Computed values

Formula, Symmetry, System, Theory, Remark, Result, measured
CrMoPt2Ni12, #65, -, DFT (r2SCAN), -, formation energy from the elements 0.00 eV atom⁻¹, -
MnFe3Co, #44, "(110) slab, 4.0-Å-thick slab", hybrid DFT (HSE06), -, calculated E_gap 0.00 eV, -
Y2Co3Ge, #166, "Sc_Y, on 1 of 8 sublattice sites", r²SCAN+SOC, -, D(E) averaged from about 0.4 eV below to about 0.4 eV above E_F 1.032 states/eV per atom, -
KMnSbI6, #149, "neutral K_i, 27 atoms per supercell", DFT (LDA), "doubtful: the moment doesn't fit the electron count, so bands are partly filled on this k-mesh", calculated largest gap near E_F 1.646 eV; calculated energy gap between occupied and unoccupied states 0.000 eV, -
SnO2, #12, -, hybrid DFT (HSE06), -, calculated E_gap 3.19 eV, "SnO2 (rutile, P42/mnm): band gap 3.5 eV"
barytocalcite Ba0.5Ca0.5CO3, -, "S_O (site 4 of 4), on 1 of 24 sublattice sites", hybrid DFT (HSE06), -, calculated largest gap near E_F 5.792 eV; calculated energy gap between occupied and unoccupied states 5.792 eV, -
SrNiCuSi, P-6m2, "(11-20) surface, 10.1 Å film", DFT (r2SCAN), -, work function 3.29 eV, -
RhCo3, #194, "(0001) slab, 8.1-Å-thick slab", MACE-MPA-0 (machine-learned potential), -, surface energy σ 2.09 J/m2, -
Pt8Te, #139, "(001) slab, 7.9-Å-thick slab", DFT (r2SCAN), -, D(E) averaged from about 0.2 eV below to about 0.2 eV above E_F 1.078 states/eV per atom, -
TaV2W3, #123, "Nb_W (next to 8 V and 6 W), on 1 of 12 sublattice sites", HISS, -, D(E) averaged from about 0.4 eV below to about 0.4 eV above E_F 0.735 states/eV per atom, -
Pb5CdS6, C2/m, "(010) surface, 12.3 Å film", HISS+SOC, -, calculated E_gap 1.68 eV, -
Pt9CuSn2, #123, "Au_Pt (site 4 of 4), on 1 of 18 sublattice sites", rev-vdW-DF2, -, D(E) averaged from about 0.4 eV below to about 0.4 eV above E_F 0.720 states/eV per atom, -